Simulation summary

[DFT (r2SCAN)] ScMnSi (P4/nmm), (100) surface, 7.5 Å film: density of states within about 0.2 eV of the Fermi energy = 0.605 states/eV per atom, spin polarization near E_F = 17.02 %, maximum spin magnetic moment on a single atom = 3.364 μB
[DFT-PBEsol] stannite Cu2ZnGeS4 (I-42m), Cl substituting for S, 5% Cl: computed widest band gap in the vicinity of the Fermi level = 0.337 eV, computed HOMO-LUMO gap = 0.051 eV; vs observed: undoped Cu2ZnGeS4 (stannite, I-42m): band gap 2.25 eV (300 K, direct)
[rMGGAC] Ag3PSe4 (I-42m): lowest photon energy hν with α ≥ 10 μm⁻¹ = 2.130 eV, reflectivity at 589 nm = 27.79 %, refractive index at 589 nm = 3.170, k at 589 nm = 0.413, refractive index at 193 nm = 2.079, k at 193 nm = 1.421
[DFT (r2SCAN)] WCo2Ni (I-4m2), (100) face, 7.1 Å film: specific surface energy = 3.01 J/m2